{"compound": "monoclinic Rb2Ga2As2O", "space_group": "#12", "method": "TASK", "remark": "doubtful", "hole effective mass (harmonic mean over directions) [m_e]": 0.481}
{"compound": "C2Cl4N3P", "space_group": "Cmcm", "system": "-3% uniaxial strain along [001]", "method": "rVV10", "hole effective mass (harmonic mean over directions) [m_e]": 1.734, "ΔE vs. the undeformed cell [meV atom⁻¹]": 2.501, "uniaxial normal stress (compression negative) [GPa]": -1.569}
{"compound": "rhombohedral indium gallium phosphide (In6GaP7)", "space_group": "#146", "method": "GAM", "hole effective mass (harmonic mean over directions) [m_e]": 0.191}
{"compound": "cubic intermetallic NaCaTlSn", "space_group": "#216", "method": "mBJ", "remark": "doubtful: the gap is so narrow that the bands may be inverted", "hole effective mass (harmonic mean over directions) [m_e]": 0.115}
{"compound": "monoclinic C20H8O2", "space_group": "#14", "method": "rVV10", "remark": "doubtful", "hole effective mass (harmonic mean over directions) [m_e]": 2.687}
{"compound": "trigonal InGa7Se5S3", "space_group": "#156", "system": "under biaxial strain of -4.5% in the (0001) plane", "method": "r²SCAN+D3(BJ)", "hole effective mass (harmonic mean over directions) [m_e]": 0.425, "ΔE vs. the undeformed cell [meV atom⁻¹]": 43.37, "average in-plane stress (tensile positive) [GPa]": -6.912}
{"compound": "monoclinic C2H6Hg", "space_group": "#14", "method": "rVV10", "remark": "doubtful", "hole effective mass (harmonic mean over directions) [m_e]": 2.507}
{"compound": "rhombohedral barium strontium hafnium oxide (BaSrHf2O6)", "space_group": "#160", "method": "r2SCAN meta-GGA", "remark": "doubtful", "hole effective mass (harmonic mean over directions) [m_e]": 1.247}